{"formula": "GaN:B (P63mc, [B] = 2.7×10²¹ cm⁻³, 6.25% of Ga sites)", "case": "host at its undoped r2SCAN lattice constants, with an ordered array of neutral impurities", "xc": "r²SCAN", "remark": "not checked against measurements", "average relative change in lattice parameter for an unconstrained cell [%]": -1.100, "(c − c₀)/c₀ expected on cell optimisation [%]": -1.186, "linear strain transverse to c on releasing the cell constraint [%]": -1.057, "lattice strain Δa/a0 normalised by the number of dopant atoms per unit volume [Å³]": -4.00, "calculated lattice-strain component of ΔEg upon doping [eV]": 0.226}